DFT results

hybrid DFT (HSE06) gives Ga on P's site in zinc-blende InP [F-43m] (charge -1, spin 1/2, about C1 symmetry, nucleus: In with 1 Ga at 2.52 Å and 3 P at 2.58 to 2.59 Å, 2.52 Å from the atom with the most spin) (remark: the isotropic part lacks core polarization) a principal ¹¹⁵In hyperfine value (smallest in size) of -130 MHz, a principal ¹¹⁵In hyperfine value (middle in size) of -131 MHz and a principal ¹¹⁵In hyperfine value (largest in size) of -134 MHz. hybrid DFT (HSE06) predicts that v_In-N_O in bixbyite indium oxide (charge +1, spin 1/2, on the In site with 6 O at a mean 2.19 Å, about C1 symmetry, nucleus: In with 6 O at 2.12 to 2.30 Å, 3.04 Å from the atom with the most spin) (remark: this charge is never the stable one; the isotropic part lacks core polarization) has a principal ¹¹⁵In hyperfine value (smallest in size) of 118 MHz, a principal ¹¹⁵In hyperfine value (middle in size) of 118 MHz and a principal ¹¹⁵In hyperfine value (largest in size) of 135 MHz.